First-principles data

formula	symmetry	system	measured	functional	result
GaTa2C MAX phase	#194	-	-	r2SCAN	calculated band gap 0.00 eV
Al2ZnS4	#1	-	Al2ZnS4 (layered hexagonal): band gap 4.36 eV	r2SCAN	calculated band gap 2.96 eV
(111)-oriented silicon with 66.7% H and 33.3% I surface coverage	-	-	-	VASP (HSE06)	electron affinity 4.24 eV
6R-CaSi2	-	face: (0 0 1)	-	r2SCAN	surface energy of the lowest termination of (001) 1.08 J/m²; work function of the lowest termination of (001) 4.64 eV